| crystal | space group | case | theory | remark | result |
|---|---|---|---|---|---|
| Ti2N | P4_2/mnm | Ru on the Ti site | PBEsol on r2SCAN geometries | not checked against measurements | solution energy of Ru relative to bulk Ru and bulk Ti 1.94 eV |
| an extra Ru atom in amorphous sp²-bonded BN | - | charge 0, mean over cells' lowest sites | PBEsol on r2SCAN geometries | not checked against measurements; the glass is a bond-switching model; the glass settled further in some cells; this method may prefer other sites | solution energy referenced to bulk Ru 2.47 eV; solution energy referenced to the isolated Ru atom -5.30 eV |
| single interstitial Be atom in a-SiO2 | - | charge state q = +1, electron chemical potential at midgap, average over the cells' most stable sites | DD-PBE0 on r2SCAN geometries | not checked against measurements; a learned potential made the glass; charge or spin leaves the guest in some cells | solution energy referenced to the isolated Be atom -2.87 eV |
| Rh | Fm-3m | O interstitial, most favorable position, O 4-fold coordinated by Rh, with respect to O in gaseous O2 | RPBE on rescaled r2SCAN geometries | the same calculation in r2SCAN missed its lab check on heats of solution | solution energy without ZPE correction 1.42 eV; solution energy including r2SCAN zero-point energy 1.49 eV |
| amorphous Si4O5N2 | - | one Ar atom, at one cell's lowest site, centred 3.21 Å from the nearest atom of the undisturbed glass, closest contact Ar to O 3.22 Å | rev-vdW-DF2 on r2SCAN+rVV10 geometries | not checked against measurements; a learned potential made the glass | solution energy (relative to the free gas, negative if bound) -0.24 eV |
| Cu | Fm-3m | Ni on Cu's site | r2SCAN meta-GGA | not checked against measurements | solution energy of Ni relative to bulk Ni 0.06 eV |
| Ti | P63/mmc | interstitial Ag | optB86b-vdW on r2SCAN geometries | not checked against measurements; it pushes an atom of Ti off its site | solution energy of Ag relative to bulk Ag 2.57 eV |
| MoN | Pnma | interstitial Ag | RPBE on r2SCAN geometries | not checked against measurements; the perfect host can distort, which makes this less sure; it pushes an atom of N off its site | solution energy of Ag relative to bulk Ag 9.17 eV |
| RuAl | Pm-3m | C trapped at a vacancy of Ru, C next to 2 Al and 3 Ru, including the vacancy's formation, C taken from diamond, removed Ru referred to the pure element | r2SCAN+rVV10 on rescaled r2SCAN geometries | not checked against measurements; a site further from the vacancy may bind it more | solution energy without ZPE correction 3.08 eV |
| single interstitial Ru atom in a-Ta3N5 | - | charge state q = +2, electron chemical potential at midgap, average over the cells' most stable sites | DD-PBE0 on r2SCAN geometries | not checked against measurements; a learned potential made the glass; the glass settled further in some cells | solution energy referenced to the isolated Ru atom -6.69 eV |
| Ta2N | P-31m | Cl interstitial, energetically most favorable site, Cl from gaseous Cl2 dislodges N and takes its place, 6 Ta and 1 N around Cl, host N moved off regular sites | r2SCAN meta-GGA | not checked against measurements; the lowest interstitial has a host atom off its site, which may take a high barrier to reach | solution energy without ZPE correction 5.33 eV; E_sol (with ZPE) 5.38 eV |
| non-crystalline SiOCN with 11 atom % H (represented by Si40O40N18C10H14) | - | one Ar atom, lowest-energy interstitial site of one cell, centre 2.72 Å from the nearest pristine host atom, shortest contact with the host Ar···H 2.73 Å | rev-vdW-DF2 on r2SCAN+rVV10 geometries | not checked against measurements; the glass is a bond-switching model | solution energy (relative to the free gas, negative if bound) -0.24 eV |
| a-SiCN:H with 21 at.% H (modeled as Si46N32C26H28) | - | one H2 molecule, at the minimum-energy site of one simulation cell, centre 2.16 Å from the closest atom of the guest-free glass, closest contact H···H = 2.15 Å | r2SCAN+rVV10 | not checked against measurements; the glass is a bond-switching model; for the intact gas, which may also react with the glass | solution energy (relative to the free gas, negative if bound) -0.17 eV; zero-point correction to the dissolution energy 0.08 eV |
| TiC | Fm-3m | Au on Ti's site, rich limits set by the pure elements or spontaneous vacancies, ignoring other compounds | r2SCAN meta-GGA | not checked against measurements | Au impurity formation energy in the Ti-rich limit, referenced to bulk Au 5.93 eV; Au impurity formation energy in the C-rich limit, referenced to bulk Au 5.13 eV |
| NiSi | Pnma | interstitial Au | PBEsol on r2SCAN geometries | not checked against measurements; it pushes an atom of Ni off its site | solution energy of Au relative to bulk Au 2.19 eV |
| WSi2 | I4/mmm | In on the W site | PBEsol on r2SCAN geometries | not checked against measurements; may not be converged with the cell's size | solution energy of In relative to bulk In and bulk W 5.23 eV |
| single interstitial Hf atom in a-Ti37Al27C36 | - | initially placed in the largest voids and relaxed, averaged over sites | RPBE on r2SCAN geometries | not checked against measurements; a learned potential made the glass | solution energy referenced to bulk Hf -0.25 eV |
| amorphous-phase SiO2 | - | one NH3 molecule, lowest-energy interstitial site of one cell, centre 2.48 Å from the nearest pristine host atom, shortest contact with the host N···Si 2.02 Å | rev-vdW-DF2 on r2SCAN+rVV10 geometries | not checked against measurements; a learned potential made the glass | solution energy (relative to the free gas, negative if bound) -0.84 eV |
| TiN | Fm-3m | Al on N's site, rich limits set by the pure elements or spontaneous vacancies, ignoring other compounds | PBEsol on r2SCAN geometries | not checked against measurements | Al impurity formation energy in the Ti-rich limit, referenced to bulk Al 6.04 eV; Al impurity formation energy in the N-rich limit, referenced to bulk Al 8.58 eV |
| single Na interstitial in low-density amorphous SiO2 | - | charge state q = +1, electron chemical potential at midgap, average over the cells' most stable sites | DD-PBE0 on r2SCAN geometries | not checked against measurements; the glass is a bond-switching model | solution energy referenced to the isolated Na atom -3.39 eV |
| an extra Ru atom in fluorosilicate glass (SiOF) with 7% F | - | charge +3, Fermi level at mid-gap, mean over cells' lowest sites | PBEsol on r2SCAN geometries | not checked against measurements; the glass is a bond-switching model | solution energy referenced to bulk Ru 11.31 eV; solution energy referenced to the isolated Ru atom 3.54 eV |
| hydrogenated amorphous carbon (a-C:H) with 36% H (modelled as C96H54) | - | one NH3 molecule, at one cell's lowest site, centred 2.6 Å from the nearest atom of the undisturbed glass, closest contact H to H 2.43 Å | rev-vdW-DF2 on r2SCAN+rVV10 geometries | not checked against measurements; the glass is a bond-switching model; for the intact gas, which may also react with the glass | solution energy (relative to the free gas, negative if bound) -0.54 eV |
| interstitial Zn in Si-rich a-SiN:H (13 at.% H) | - | charge state q = +2, electron chemical potential at midgap, average over the cells' most stable sites | PBEsol on r2SCAN geometries | not checked against measurements; the glass is a bond-switching model; the glass settled further in some cells | solution energy referenced to bulk Zn 2.54 eV; solution energy referenced to the isolated Zn atom 0.95 eV |
| Al3Sc | Pm-3m | Na on Al's site | r2SCAN meta-GGA | not checked against measurements | solution energy of Na relative to bulk Na and bulk Al 1.74 eV |